Computed values

With RPBE on r2SCAN geometries, we obtain for one impact of a neutral 25 eV Ar atom on surface-fluorinated monoclinic HfO₂(1̄11) (F areal density 18.3 nm⁻²) (incident at 75° from the normal, on a line that passes 0.66 Å from F 1.8 Å above the top and 1.29 Å from F 1.0 Å above the top, slab at 0 K, at the moment of the greatest force on the projectile) (remark: not checked against measurements; one trajectory, not a mean) an E_pot relative to the resting slab plus the isolated projectile of 5.64 eV.
With PBEsol on r2SCAN geometries, we obtain for one impact of a neutral 25 eV He atom on reconstructed β-Si₃N₄(0001) surface, free of adsorbates (0 K slab, normal-incidence trajectory whose line lies 1.78 Å from N 0.8 Å under the top and 0.46 Å from Si 1.9 Å under the top, taken at the projectile's force maximum) (remark: not checked against measurements; the pseudopotentials make the closest collision's repulsion too low; one trajectory, not a mean) an E_pot relative to the resting slab plus the isolated projectile of 16.24 eV.
With PBEsol on r2SCAN geometries, we obtain for one impact of a neutral 50 eV Ar atom on α-quartz (SiO₂) (0001) with 9.7 geminal silanols per nm² and 5.6 per nm² of added HF (incident along the normal, aimed at a point 0.1 Å from the highest Si atom, on a line that passes 0.63 Å from O 3.1 Å above the top and 0.63 Å from H 2.6 Å above the top, slab at 0 K, at the moment of the greatest force on the projectile) (remark: not checked against measurements; one trajectory, not a mean) an E_pot relative to the resting slab plus the isolated projectile of 12.38 eV.